hybrid DFT (HSE06) predicts that the complex formed by a substitutional Ca impurity at the Al site and a substitutional Zr impurity at the Al site ($\mathrm{Ca_{Al}}$–$\mathrm{Zr_{Al}}$) in aluminum nitride (AlN) (charge +1, spin 1/2, about C1 symmetry, nucleus: Al with 4 N at 1.86 to 1.94 Å, 1.94 Å from the atom with the most spin) has a ²⁷Al quadrupolar coupling constant of 9.66 MHz, a η$_{Q}$ of 0.39, a spin-up minus spin-down electron count in the atom's Voronoi cell of -0.001 electrons, a site-projected net spin of s character (PAW sphere) of -0.002 electrons, a p-projected spin magnetization within the atom's PAW sphere of -0.005 electrons and a d-orbital spin population in the atom's PAW sphere of 0.003 electrons.

PBEsol on HSE06 geometries gives the complex formed by a substitutional Ga impurity at the Al site and a substitutional Mg impurity at the Al site ($\mathrm{Ga_{Al}}$–$\mathrm{Mg_{Al}}$) in alpha-aluminium oxide (charge 0, spin 1/2, about C1 symmetry, nucleus: Al with 6 O at 1.83 to 2.00 Å, 1.95 Å from the atom with the most spin) a ²⁷Al quadrupolar coupling constant of 3.74 MHz and a spin-up minus spin-down electron count in the atom's Voronoi cell of -0.003 electrons.